First-principles data

monoclinic MoCrS6 (space group #6)
functional: PBE+D3(BJ)
average first-shell bond length around the S site: 2.145 Å

monoclinic Ga2AlInS6 (space group #8)
functional: DFT (PBE)
average first-shell bond length around the S site: 2.408 Å

TaNbS5 (space group Pm)
functional: DFT (PBE)
average first-shell bond length around the S site: 2.419 Å

monoclinic BiSbS3 (space group #5)
functional: DFT (PBE)
average first-shell bond length around the S site: 2.656 Å